DFT results

| Formula | Space group | Case | Theory | Remark | Result |
|---|---|---|---|---|---|
| 2H-BaNiO3 | - | germanium dopant on an oxygen site (GeO), 1 out of 18 | vdW-DF2 | - | theoretical HOMO-LUMO gap 0.036 eV |
| AsInS3 | No. 62 | silicon dopant on an arsenic site (SiAs), 1 out of 8 | HSE06+D3(BJ) | - | theoretical HOMO-LUMO gap 0.000 eV |
| L12 Pd3Sn | Pm-3m | Ni substituting for Pd, 1 in 24 | hybrid DFT (HSE06) | - | theoretical HOMO-LUMO gap 0.000 eV; total spin magnetic moment of the cell 0.005 μB; largest on-site spin moment 0.161 μB |
| FrZnAs | P63/mmc | neutral As-on-Zn antisite, 24-atom cell | B3LYP | doubtful: the moment doesn't fit the electron count, so bands are partly filled on this k-mesh | theoretical HOMO-LUMO gap 0.000 eV; total spin magnetic moment of the cell 0.502 μB; largest on-site spin moment 0.062 μB |
| Hg3Zn4Te7 | Cm | Ga substituting for Zn (site 3 of 4), 12.5% Ga | DFT-PBEsol | - | theoretical HOMO-LUMO gap 0.000 eV |
| HfS8SnTi2 | No. 10 | neutral oxygen at an interstitial site (O_i), 24-atom supercell | r2SCAN+D3(BJ) | - | theoretical HOMO-LUMO gap 0.073 eV |
| Al3As6B2Ga | No. 156 | tin dopant on an arsenic site (SnAs) (site 6 of 6), 1 out of 18 | DFT (r2SCAN) | - | theoretical HOMO-LUMO gap 0.000 eV |
| GeSeTe | No. 5 | neutral antisite tellurium on the selenium sublattice (TeSe), 36-atom supercell | DFT-PBEsol | - | theoretical HOMO-LUMO gap 0.145 eV |
| AlIn5P4Sb2 | No. 25 | neutral antisite antimony on the indium sublattice (SbIn) (next to 3 P and 1 Sb), 24-atom supercell | DFT-PBEsol | - | theoretical HOMO-LUMO gap 0.000 eV |
| In6P2As3Sb | P-4m2 | neutral In-on-As antisite (site 2 of 2), 24-atom cell | DFT (LDA) | - | theoretical HOMO-LUMO gap 0.000 eV |
| Cl2F2PdRb2 | No. 65 | neutral interstitial chlorine (Cl_i), 28-atom supercell | HISS | - | theoretical HOMO-LUMO gap 1.842 eV; total spin magnetic moment of the cell 1 μB; largest on-site spin moment 0.319 μB |
| AsNb6P7Ta2 | No. 6 | neutral antisite tantalum on the niobium sublattice (TaNb) (site 2 of 6), 32-atom supercell | optB86b-vdW | - | theoretical HOMO-LUMO gap 0.000 eV |